Calculated properties

crystal	system	functional	remark	result
a free-standing (110) film of 5 cation layers cut from polar orthorhombic (Pca21) ZrO2	polar axis c, bare	r2SCAN+rVV10	not checked against measurements	average net cation charge from Bader analysis in cation layer 1, counted from the termination with the higher vacuum level 2.59 e; average net cation charge from Bader analysis in cation layer 2, counted from the termination with the higher vacuum level 2.66 e; average net cation charge from Bader analysis in cation layer 3, counted from the termination with the higher vacuum level 2.68 e; average net cation charge from Bader analysis in cation layer 4, counted from the termination with the higher vacuum level 2.67 e; average net cation charge from Bader analysis in cation layer 5, counted from the termination with the higher vacuum level 2.59 e
freestanding polar orthorhombic (Pmn2_1) HfO₂ (010) slab with 2 cation layers	indices defined for lattice constants 3.4, 5.1, 3.8 Å, nothing adsorbed	r2SCAN+rVV10	not checked against measurements	mean Bader charge of the cations in cation layer 1, counted inward from the surface and averaged over the two faces 2.59 e